Simulation summary

Q: What does MACE-MPA-0 (machine-learned potential) give for orthorhombic Sr2Hf2SiCl5 in Immm?
A: The lowest q = 0 optical phonon frequency ν_opt (minus sign if imaginary) is -40.69 1/cm.

Task: estimate the PBE result for HfTiC2 in P4/mmm.
Answer: lowest q = 0 optical phonon frequency ν_opt (minus sign if imaginary) 217.5 1/cm